Simulation summary

Within r2SCAN, the (Vac_C + Ge_Si) complex in 4H-SiC (in its lowest form at each charge) (remark: not checked against measurements) is found to have a relaxation volume (charge 0) of 0.8 Å³, a slope of the formation energy with tensile biaxial strain in the (001) plane (charge 0) of -1 meV/%, a slope of the formation energy with tensile strain under uniaxial stress along [100] (charge 0, minimum over orientations) of -54 meV/% and a slope of the formation energy with tensile strain under uniaxial stress along [100] (charge 0, maximum over orientations) of 106 meV/%.
Within rev-vdW-DF2, an ordered monolayer of the thiol C18H38S (R-SH → RS* + ½ H2, R = octadecyl) on bare WC(0001), ending in W (4.55 molecules per nm², 1 per cell) (remark: this kind of calculation missed its lab check) is found to have a monolayer thickness (from the uncoated surface's top atom to the molecules', not counting H) of 19.6 Å.
An O atom (neighbours Ga at 1.85 Å (which has 4 O), Ga at 1.87 Å (5 O), Ga at 1.93 Å (5 O)) in amorphous In-Ga oxide (In:Ga = 1:5) (defect-free, quenched sample 3, 1 eV broadening, energy scale calibrated to ZnO's measured peak) was studied in r2SCAN with a full core hole (remark: such values missed their lab check; a learned potential made the glass), where its onset of the O K-edge absorption (where the cross-section reaches 0.25 Mb) equals 533.06 eV, its centroid of the O K-edge absorption (over 528 to 548 eV) equals 538.87 eV, its peak energy of the O K-edge absorption (1st of 2 peaks) equals 534.4 eV and its peak energy of the O K-edge absorption (2nd of 2 peaks) equals 537.6 eV.
Within r2SCAN, W on C's site at the 30° Shockley partial in C (Fd-3m) (Burgers vector 1/6⟨112⟩, line along ⟨110⟩, glide plane (111), core structure: glide set, with its core atoms paired along the line, one defect per 10.1 Å of line) is found to have a distance from W to its nearest atom (in the bulk, charge 0) of 1.86 Å, a Löwdin charge of W (in the bulk, charge 0) of 0.85 e, a Hirshfeld moment of W (in the bulk, charge 0) of 1.30 μB and a relaxation volume (in the bulk, charge 0) of 15.5 Å³.
Within r2SCAN, a Zn atom (bonded to 4 O; 3.47 Å from the defect) at interstitial H (charge +1; as a hydroxyl; nearest metals Ga at 2.4 Å, Zn at 2.4 Å, Zn at 2.7 Å, In at 3.0 Å and In at 3.2 Å) in a-InGaZnO (In:Ga:Zn = 3:1:1) (remark: such values missed their lab check; a learned potential made the glass) is found to have a quadrupole coupling C_Q of ⁶⁷Zn of 14.1 MHz and a field-gradient asymmetry η of 0.55.
The (In_Si + Ga_Si) complex in Si (net spin 0 μB at charge 0 and 1 μB at charge -1) was studied in HISS (remark: from an extrapolated curve; such barriers missed their lab check, and real ones can be far lower), where its classical capture barrier from the configuration-coordinate curves (electron capture at charge 0) equals 0.08 eV.
Au_Ti in rutile TiO2 (No. 136) (net spin 0 μB at charge +1 and 1 μB at charge 0) was studied in DD-r2SCAN (remark: one charge is never the lowest (negative U); depends on the cell's size; a lower state was found; such values missed their lab check), where its emission width at 0 K (electron capture at charge +1) equals 0.53 eV.
Within HSE06-D3(BJ) on r2SCAN+rVV10 geometries, a bilayer of GaSe-type Ga2SSe (S-Ga-Ga-Se from the bottom) on GaS midway between AbbA BccB and AbbA CaaC stacking (sites lettered from the bottom, anions in capitals, strained to a common lattice) (remark: not checked against measurements) is found to have an electrostatic potential step (vacuum above minus below) of 211.9 mV.
Within r2SCAN, the (Vac_O + Al_Si) complex in low quartz (SiO2) (net spin 1 μB at charge 0 and 0 μB at charge -1) (remark: one charge is never the lowest (negative U); such barriers missed their lab check, and real ones can be far lower) is found to have a classical capture barrier from the configuration-coordinate curves (electron capture at charge 0) of 0.36 eV, a Marcus capture barrier (electron capture at charge 0) of 0.51 eV, a classical capture barrier from the configuration-coordinate curves (hole capture at charge -1) of 0.48 eV and a Marcus capture barrier (hole capture at charge -1) of 0.12 eV.
Within transition-state theory on r2SCAN+rVV10, the etch step (*Ge)GeH(OH)2 + HF(g) → *GeH + GeHF(OH)2(g) (HF breaking the last Ge-Ge back bond) on Ge(111) with a monolayer of H (one on each outermost Ge atom) (1.25 nm² cell) (remark: this method missed its lab check on barriers) is found to have a log10 of the rate of crossing the barrier in s⁻¹ (from the gas at 1 Torr, per free site, 25 °C) of -17.6, a log10 of the rate of crossing the barrier in s⁻¹ (from the gas at 1 Torr, per free site, 250 °C) of -9.0, a log10 of the rate of crossing the barrier in s⁻¹ (from the gas at 1 Torr, per free site, 600 °C) of -4.2, a log10 of the rate constant of crossing the barrier in s⁻¹ (from the adsorbed state, 25 °C) of -16.2, a log10 of the rate constant of crossing the barrier in s⁻¹ (from the adsorbed state, 250 °C) of -3.7 and a log10 of the rate constant of crossing the barrier in s⁻¹ (from the adsorbed state, 600 °C) of 3.0.
cubic SrTiO3 (Pm-3m) with Cl on 2.08% of the O sites (1.0×10²¹ cm⁻³) (periodic array of neutral dopants, at the undoped r2SCAN lattice, no spin-orbit coupling) was studied in r2SCAN (remark: not checked against measurements; forms that distort the whole host were lower), where its shift of the valence band edge on doping (aligned at the host's cores) equals -0.051 eV, its spectral weight kept by the valence band edge equals 96 %, its share of the valence band edge on Cl equals 1.1 %, its shift of the conduction band edge on doping (aligned at the host's cores) equals 0.059 eV, its spectral weight kept by the conduction band edge equals 96 % and its share of the conduction band edge on Cl equals 0.2 %.
the cleavage of HCOOH* into COOH* and H* on the (0001) face of ruthenium predosed with 1.9 chd per square nanometre (1.59 nm² cell, chd: 1,3-cyclohexadiene) was studied in RPBE//rev-vdW-DF2, where its activation barrier from the adsorbed reactant equals 0.48 eV and its reverse activation barrier from the separately adsorbed products equals 1.16 eV.
A vanadium atom occupying an Al lattice site in alpha-Al2O3 (No. 167) (in its lowest form at each charge) was studied in HSE06 (remark: the supercell may bias an open shell's anisotropy; not checked against measurements), where its lowest principal value of the elastic dipole (positive if it expands the crystal) (charge 0) equals 6.4 eV, its middle principal value of the elastic dipole (positive if it expands the crystal) (charge 0) equals 7.3 eV and its highest principal value of the elastic dipole (positive if it expands the crystal) (charge 0) equals 7.3 eV.
Within LAK on r2SCAN geometries, a Zn atom (with a share of the trapped electrons; neighbours O at 1.89, 1.98 and 2.48 Å; nearest metal Ga at 2.30 Å; 4.29 Å from the defect) at an O vacancy holding one H (charge -1; as H on metal; the missing O was bonded to 3 Ga; nearest metals Ga at 1.5 Å, Ga at 2.0 Å, Zn at 2.7 Å, Ga at 2.8 Å and Zn at 3.4 Å) in gallium zinc oxide (amorphous, 2 Ga per 1 Zn) (remark: such values missed their lab check; a learned potential made the glass; metals trap two of the electrons; the sign means little, as η is near 1) is found to have a quadrupole coupling C_Q of ⁶⁷Zn of 42.7 MHz and a field-gradient asymmetry η of 0.99.
Within optB88-vdW//rev-vdW-DF2, the splitting of adsorbed CH3Br into adsorbed CH3 and one bromine adatom on the silicon-terminated (210) face of HfSi (axis lengths b < c < a) (remark: not checked against measurements) is found to have a reaction energy (each species adsorbed separately) of -1.22 eV.
Within HSE06 ΔSCF on r2SCAN+rVV10 geometries, an N atom (bonded to 2 C and Hf, and to Zn of the surface; one of 2 alike) of intact adsorbed Hf(NMe2)4 on hydroxylated (0001) slab of wurtzite ZnO (bridging OH: 5.6 nm⁻²) (coverage 0.92 per nm²) (remark: not checked against measurements; the slab has an unscreened polarization field; a bond of the surface opens) is found to have a core-level N 1s binding-energy shift (relative to N bonded to 2 C and Hf in gaseous Hf(NMe2)4) of -1.72 eV.
the surface reaction CH4_ads → CH3_ads + H_ads on single-crystal Ir(100) was studied in harmonic transition-state theory on RPBE//rev-vdW-DF2 (remark: the reactant is unbound in this method, so this means little), where its log10 of the forward rate constant in s⁻¹ (200 °C) equals 5.2, its log10 of the forward rate constant in s⁻¹ (300 °C) equals 6.1 and its log10 of the forward rate constant in s⁻¹ (400 °C) equals 6.8.
restructured a-Si3N4 with NH2 and NH groups after substituting F for 3.4 NH2 groups per nm² (1.16 nm² cell) was studied in RPBE//r2SCAN+rVV10 (remark: a rebuilt layer, which a real surface needn't reach; one patch of a glass that a learned potential made; the starting surface has a lower form), where its shift of the vacuum level from the unmodified surface (against the potential deep in the slab) equals 1.03 eV.
Within G0W0@ωB97X-D3(BJ)//ωB97X-D3(BJ), gaseous PdS (name: palladium monosulfide) (remark: not checked against measurements) is found to have a binding energy of occupied level 7 (counted from the highest, with levels of like energy grouped) of 11.9 eV, a binding energy of occupied level 8 (counted from the highest, with levels of like energy grouped) of 12.4 eV, a binding energy of occupied level 9 (counted from the highest, with levels of like energy grouped) of 20.0 eV and a binding energy of occupied level 10 (counted from the highest, with levels of like energy grouped) of 21.8 eV.
Within r2SCAN+rVV10, a surface Ga atom (bonded to 4 O, and to O of the adsorbate; 2.2 Å below the adsorbate-free surface's top heavy atom) beside the adsorbed product of the step O-HfCl3* + H2O → O-HfCl2(OH)* + HCl (earlier: HfCl4 binds at O-H and loses Cl as HCl) on OH-terminated amorphous InGaZnO4 (6.9 OH nm⁻²) (coverage 0.86 per nm²) (remark: one small patch, and a learned potential made the glass; the surface is metastable, as it has a lower form; the product may have lower forms) is found to have a shortest bond length Ga-O of 1.88 Å, a longest bond length Ga-O of 2.00 Å and a bond length Ga-O (to the adsorbate) of 1.97 Å.
an isolated slab with 6 metal-atom layers built from bulk ferroelectric Pca21 HfO2 in the (001) orientation (polar axis c, 1×2 cell, with 2 × (OH⁻ added on the positive face and H⁺ added on the negative face), doped with 2 N for O and 1 O vacancy per 52 Å² cell, dopants in the middle layers) was studied in PBEsol on r2SCAN+rVV10 geometries (remark: not checked against measurements; the doped film is only metastable; includes a rearrangement of a face), where its solution energy (taking up NH3 and giving off H2O) equals 2.739 eV per N.
The (Si_Zr + Nb_Zr) complex in monoclinic ZrO2 (No. 14) (charge 0, spin 1/2, about C1 symmetry, nucleus: Si with 4 O at 1.64 to 1.72 Å, part of the defect, 3.8 Å from the atom with the most spin) was studied in DD-PBE0 on HSE06 geometries (remark: the isotropic part lacks core polarization), where its isotropic ²⁹Si hyperfine coupling a equals -3.49 MHz and its axial ²⁹Si hyperfine coupling b (A∥ = a + 2b) equals -0.40 MHz.
An O atom (bonded to 1 Ga and 2 Zn; 3.11 Å from the defect) at an O vacancy (charge 0; the missing O was bonded to 1 Ga and 2 Zn; nearest metals Ga at 1.5 Å, Zn at 1.6 Å, Zn at 1.7 Å, Zn at 3.5 Å and Zn at 3.6 Å) in gallium zinc oxide (amorphous, 1 Ga per 1 Zn) was studied in LAK on r2SCAN geometries (remark: such values missed their lab check; a learned potential made the glass), where its quadrupole coupling C_Q of ¹⁷O equals 4.97 MHz.
H3PO4-induced splitting of Sc(OH)2(H2O)-OSc(OH)2(H2O) (Sc2O3 model cluster) at its Sc–O bond under aqueous conditions (3 further explicit waters, etchant at 1 mol/L, a path on which the metal first binds the new group) was studied in ωB97M-V/SMD//B3LYP-D4 (remark: this method missed its lab check; the metal has fewer neighbors than in many solids, so may react far more easily than its film; the metal may hold too few waters; ωB97M-V's barriers on metals are below measured ones; forms with a further bridge, which can be much lower, were left out), where its Gibbs energy barrier at 25 °C (largest rise from the reactants or any minimum reached first, even off the path) equals 47.1 kJ/mol and its log10 of the Eyring rate per bond in s⁻¹ (25 °C, 1 mol/L of etchant) equals 4.5.
Within DD-PBE0 on HSE06 geometries, Au_Ga in GaAs (charge 0, spin 1, about C3v symmetry, nucleus: As with 4 Ga at 2.45 to 2.47 Å, 6.19 Å from the atom with the most spin, mean of 6 alike) (remark: the ground state is unsure; sensitive to the k-mesh) is found to have a net spin on the atom (in its Voronoi cell) of 0.042 electrons.
Within HSE06, Zn on Al's site next to a vacancy of Al in wurtzite AlN (P63mc) (charge 0, spin 1, about Cs symmetry, nucleus: Al with 4 N at 1.87 to 1.88 Å, 3.82 Å from the atom with the most spin, mean of 2 alike) (remark: the ground state is unsure; may be spin-contaminated) is found to have a quadrupole coupling eQVzz/h of ²⁷Al of 3.27 MHz, a field-gradient asymmetry η of 0.74, a net spin on the atom (in its Voronoi cell) of 0.001 electrons, a net s spin on the atom (in its PAW sphere) of -0.003 electrons, a net p spin on the atom (in its PAW sphere) of -0.005 electrons and a net d spin on the atom (in its PAW sphere) of 0.005 electrons.
substitutional nitrogen (N_O) near the interface in an amorphous HfO2-on-InGa3Zn2O8 stack, both layers amorphous (6.4 Å into the amorphous InGa3Zn2O8 from interface 1, at a site bonded to 2 Ga + 1 In) was studied in r2SCAN (remark: one site in one model; the glass itself may hold the carrier; the same calculation in HSE06 missed its lab check), where its transition level above valence band of amorphous InGa3Zn2O8 (+1/0) equals 0.55 eV and its transition level above valence band of amorphous InGa3Zn2O8 (0/-1) equals 0.98 eV.
Within r2SCAN, wurtzite Zn0.67Mg0.33O with 8.33% Na on the cation sublattice compensated by V_O on 4.17% of O sites (stress-free, one quasi-random Zn28Mg16Na4O46 cell, single domain) (remark: not checked against measurements) is found to have a piezoelectric constant e33 of 1.41 C/m², a piezoelectric constant e31 of -0.45 C/m², a piezoelectric constant e15 of -0.46 C/m² and a piezoelectric constant e31,f of a clamped film of -1.22 C/m².
Within HSE06, the (Vac_Si + Vac_O) complex in ZrSiO4 (No. 141) (charge -3, spin 1/2, about Cs symmetry, nucleus: Zr with 7 O at 2.14 to 2.30 Å, with the most spin) (remark: not checked against measurements) is found to have a quadrupole coupling eQVzz/h of ⁹¹Zr of -20.5 MHz and a field-gradient asymmetry η of 0.31.
Within r2SCAN, an O atom (bonded to 4 Zn at 1.95 to 2.02 Å) (the higher in coupling of 2 such) in amorphous Ga-Zn oxide (Ga:Zn = 1:5) (defect-free, quenched sample 3) (remark: such values missed their lab check; a learned potential made the glass) is found to have a quadrupole coupling C_Q of ¹⁷O of 2.15 MHz and a field-gradient asymmetry η of 0.55.
Within RPBE on r2SCAN geometries, Ca diffusion via vacancies in Mo2C (No. 60) (on Mo's site, paired with a vacancy of Mo, axes a < c < b) (remark: the same calculation in r2SCAN missed its lab check) is found to have an activation energy of diffusion at a fixed vacancy concentration of 2.39 eV.
Within LAK on r2SCAN geometries, an O atom (bonded to 1 In and 3 Zn; 3.19 Å from the defect) at an O vacancy (charge +2; the missing O was bonded to 4 In; nearest metals In at 2.3 Å, In at 2.4 Å, In at 2.5 Å, In at 2.8 Å and Zn at 3.4 Å) in amorphous In-Zn oxide (In:Zn = 2:1) (remark: such values missed their lab check; a learned potential made the glass) is found to have a quadrupole coupling C_Q of ¹⁷O of -2.68 MHz.